## tantalum nitride TaN [P6̄m2], cleavage along a (101̄0) plane doped with V at Ta sites, WC-type structure, 2.95 V per nm² or 1 per 4 primitive cells of the plane, neutral cell, cut between atomic planes 1.70 Å apart, with N outermost on one side and Ta on the other, with V in the crystal before cleaving
r²SCAN results
remark: r2SCAN probably overstates the clean faces' magnetism
QTAIM atomic charge q(V): 1.25 e
d_min(V-N): 2.196 Å
dilation normal to the plane of the sheet: -0.05 Å

## TiB2 [P6/mmm], V migration by the vacancy mechanism, on Ti's site, paired with a vacancy of Ti
r²SCAN results
vanadium Bader net charge in the minimum-energy state: 1.33 e
magnetic moment of V in the lowest-energy state: 0 Bohr magnetons
relaxation volume Ω_rel of the lowest-energy state: -4.4 Å3
minimum V-B distance in the ground state: 2.34 Å
minimum V-Ti distance in the ground state: 3.01 Å

## α-cristobalite SiO2(101) with 4.9 single silanols per nm², V atom (in C6H16O4V; bonded to 4 O, and to O of the surface) of the adsorbed product of the step O-VO(OiPr)2* + H2O → O-V(OH)2(OiPr)2* (earlier: VO(OiPr)3 binds at O-H and loses OiPr as iPrOH), coverage 0.61 per nm²
r2SCAN on r2SCAN+rVV10 geometries results
remark: the product may have lower forms; less sure, as electrons probably drifted into a level that the hole pulls down
V Bader charge (core-hole state, incl. hole charge): 1.96 e
Bader electron gain ΔN of the adsorbate in response to core ionization (overestimates the transferred charge): 0.35

## vanadium interstitial in amorphous Ni₅₅W₄₅, inserted into the largest voids, then relaxed, average over sites
r²SCAN results
remark: a learned potential made the glass
Bader charge of V at its equilibrium site: 0.95 e
volume assigned to vanadium at rest by Bader partitioning of the charge density: 10.0 Å3
m_V at the local minimum: 0.2 Bohr magnetons
first-neighbour distance of the V atom at its local energy minimum: 2.42 Å

## intermetallic ScAl [Pm3̄m], vacancy-assisted vanadium migration, occupying the Sc lattice site, associated with a missing Sc atom
r²SCAN results
QB(V, TS) from Bader charge analysis: 0.22 e
m_V at the TS: 2.36 Bohr magnetons
transition-state relaxation volume: -8.6 Å3
shortest V-Al interatomic distance at the saddle point: 2.75 Å
shortest V-Sc interatomic distance at the saddle point: 3.06 Å

## titanium tantalum nitride TiTaN₂ [I4₁/amd], vanadium in an interstitial position, chemically ordered alloy
r²SCAN results
QTAIM atomic charge q(V): 0.75 e
atomic magnetic moment of vanadium: 0 Bohr magnetons
V_rel: 20.0 Å3
d_min(V-N): 1.92 Å
d_min(V-Ti): 2.12 Å
d_min(V-Ta): 2.49 Å

## Si [Fd3̄m], substitutional V on the Si site at the (111) intrinsic stacking fault, charge state +1
r²SCAN results
remark: the charge may not stay on the guest; the cell has no gap, so the charge may not stay on the guest
net atomic charge of V from Bader analysis, site nearest the fault plane: 0.94 e
nearest-neighbour distance of V at the site closest to the fault plane: 2.449 Å
Bader charge of V far from the fault: 0.92 e
nearest-neighbor distance of V far from the fault: 2.438 Å